First-principles data

K2TiWN4 (space group I-4) by r²SCAN -> formation energy from the elements -0.99 eV atom⁻¹